{"formula": "rhombohedral AuSbTeSe", "sg": "R3m, No. 160", "xc": "r²SCAN", "N(E) within ~0.2 eV of EF [states/eV per atom]": 0.311, "average electron speed at the Fermi level [10⁵ m/s]": 8.887}
{"formula": "hexagonal MnTe₂", "sg": "P6₃/mmc, No. 194", "xc": "r²SCAN", "remark": "doubtful: it includes the strain energy of another functional's geometry", "total-energy difference E − E_Pa3̄ [meV atom⁻¹]": 18.32}
{"formula": "spinel MnIn₂O₄", "xc": "GGA-PBEsol", "E_f [eV/atom]": -1.57}
{"formula": "orthorhombic In₂Ga₃N₂As₃", "sg": "Imm2, No. 44", "xc": "PET-OMAD-S (machine-learned potential)", "bulk modulus B [GPa]": 86}
{"formula": "tetragonal Mn₂TlS₂", "sg": "I4/mmm, No. 139", "xc": "PET-OMat-S (machine-learned potential)", "remark": "doubtful: it relaxed to a cell whose proportions differ from the given one's by over 8%", "GH [GPa]": 16.08, "polycrystalline Young's modulus (Hill) [GPa]": 41.63, "elastic modulus C11 [GPa]": 96.88, "elastic modulus C12 [GPa]": 60.55, "elastic modulus C13 [GPa]": 24.88, "elastic modulus C33 [GPa]": 19.76}
{"formula": "WC-type NbN", "sg": "P-6m2", "case": "+3% uniaxial strain along [1-100]", "xc": "GGA-PBEsol", "N(E) within ~0.2 eV of EF [states/eV per atom]": 0.120, "ΔE vs. the undeformed cell [meV atom⁻¹]": 14.64, "uniaxial stress (tension positive) [GPa]": 14.91}
{"formula": "Fe3CoNi2B6", "sg": "Amm2", "xc": "GGA-PBE", "N(E) within ~0.4 eV of EF [states/eV per atom]": 0.490, "spin polarization near the Fermi level [%]": -7.87, "highest spin magnetic moment among all atomic sites [μB]": 1.041}
{"formula": "B27 TiSi", "case": "pressure: 5 GPa", "xc": "DFT-LDA", "V/N [Å³ per atom]": 13.7}